Calculated properties

Compound	Space group	System	Method	Remark	Result
LiAg3I4	I-42m	-	r²SCAN+rVV10	-	ΔEf -0.73 eV per atom
Cs2Ca2Br5Cl	Amm2	-	r2SCAN meta-GGA	-	density 3.598 g cm⁻³; avg. NN distance rNN 2.990 Å; unit-cell edge length a 5.761 Å; cell parameter along the b axis 11.01 Å; cell parameter along the c axis 11.36 Å; average distance between Cl and its 2 nearest neighbours 2.694 Å
ordered GeS0.5Te0.5	Cm	-	GGA-PBEsol	-	lowest optical phonon frequency at Γ (imaginary shown as negative) 59.77 cm-1; direction-averaged lattice contribution to the thermal conductivity at 300 K 1.525 W/m-K; isotopically pure lattice thermal conductivity κ_pure at 300 K, averaged over x, y and z 1.536 W/m-K
ordered AlP0.8Sb0.2	R3m	-	GFN1-xTB (tight binding)	without LO-TO splitting	highest phonon wavenumber at q = 0 (without LO–TO splitting) 460 cm-1
potassium thallium germanide (KTlGe)	P-6m2	-	MACE-MPA-0 (machine-learned potential)	-	K0 18 GPa
Ta3Co2In3 intermetallic	P-62m	-	PBEsol+DMFT	-	maximum PM-phase persistent d-shell moment 0.500 μB; max. d-shell μ_inst 1.496 μB; effective mass enhancement 1.599
MnCo2In3 intermetallic	Cmmm	-	r²SCAN+rVV10	-	density of electronic states g(E) within roughly 0.2 eV on either side of the Fermi level 0.521 states/eV per atom; spin polarisation of the electronic states near the Fermi level -25.95 %; largest on-site spin moment 3.545 μB
CdSnTeO6	P312	lattice parameters set to CdGeTeO6 values	GGA-PBEsol	without LO-TO splitting	highest phonon wavenumber at q = 0 (without LO–TO splitting) 706 cm-1
hafnium vanadium molybdenum oxide (HfV2MoO6)	R3	-	r2SCAN meta-GGA	doubtful	magnetic moment 0.20 Bohr magnetons per atom
ordered SbSe1.5S0.5	Cm	-	DFT-LDA	doubtful: it includes the strain energy of another functional's geometry	ΔE_mix vs. C2/m SbSe2 and C2/m SbS2 -4.663 meV/atom
ZrGe2O6	P-31m	-	r²SCAN+D3(BJ)	without LO-TO splitting	highest phonon wavenumber at q = 0 (without LO–TO splitting) 776 cm-1
scandium thallium indium chloride (ScTl2InCl6)	R3	-	MACE-MPA-0 (machine-learned potential)	-	polycrystalline shear modulus in the Voigt-Reuss-Hill approximation 4.96 GPa; E_VRH 13.38 GPa; elastic constant C11 25.41 GPa; elastic constant C12 16.54 GPa; elastic constant C13 10.81 GPa; elastic constant C33 14.70 GPa
SrPt2GaAl intermetallic	I-4m2	-	GGA-PBEsol	-	in-plane ρλ product 9.043 10⁻¹⁶ Ω m²; product of resistivity and electron mean free path along the c direction 19.71 10⁻¹⁶ Ω m²; Poisson's ratio from the Hill-averaged bulk and shear moduli 0.379; polycrystalline longitudinal sound velocity 3.784 km s⁻¹; polycrystalline transverse sound velocity 1.670 km s⁻¹; θD from elastic constants 208.2 K
4H-silver	P6_3/mmc	biaxial ε∥ = +1%, (0001) plane	DFT-LDA	without LO-TO splitting	highest phonon wavenumber at q = 0 (without LO–TO splitting) 193 cm-1
AgGaCl3Br	P1	under uniaxial strain of +1% in the [100] direction	r2SCAN meta-GGA	-	calculated direct band gap 3.696 eV
silver tin telluride (AgSn2Te3)	Immm	under uniaxial strain of +3% in the [010] direction	r2SCAN meta-GGA	-	maximum first-shell bond length around silver 3.171 Å; mean transverse normal strain -0.551 %